Crystal & Symmetry & System & Method & Remark & Isotropic hyperfine parameter a for zirconium-91 [MHz] \\
\hline
monoclinic ZrO2 & P21/c & Al on Zr's site next to N on O's site, charge +1, spin 1/2, on the O site with 3 Zr at a mean 2.09 Å, about C1 symmetry, nucleus: Zr with 6 O at 2.03 to 2.30 Å and 1 N at 2.24 Å, 2.24 Å from the atom with the most spin & PBEsol on HSE06 geometries & this charge is never the stable one; the isotropic part is numerically unsure by about 3 MHz; the isotropic part lacks core polarization & 7.45 \\